Simulation summary

DFT (r2SCAN) gives WMoSe3Te (space group C2/m) a hole effective mass (harmonic mean over directions) of 1.088 m_e.

DFT (PBEsol) gives ordered Al0.25In0.75As0.25Sb0.75 (space group Amm2) a formation energy per atom of -0.09 eV/atom.